Simulation summary

At the HSE06 on r2SCAN geometries level, a Ga atom (bonded to 5 O at 1.82 to 2.08 Å) in amorphous InGaZnO₄ quenched at 270 K/ps (defect-free, quenched sample 5) (remark: such values missed their lab check; a learned potential made the glass) shows a nuclear quadrupole coupling constant C_Q of ⁷¹Ga of -16.1 MHz.
At the transition-state theory on optB88-vdW//r2SCAN+rVV10 level, MoCl5 adsorbed on a full inhibitor layer of (dimethylamino)trimethylsilane (bound by SiMe3(NMe2) + H* → SiC3H9* + C2H7N; 0.7 per nm²) on methylated amorphous SiO2 (a model of SiOCH), with 2.8 Si-CH3 and 1.4 OH per nm² (1.45 nm² cell, gas at 10 Pa) (remark: not checked against measurements; one patch of a glass that a learned potential made; the slab may have a lower form; with estimated vibrations) shows a log10 of the equilibrium fractional coverage by the intact molecule at 400 °C, ignoring reactions of -8.0.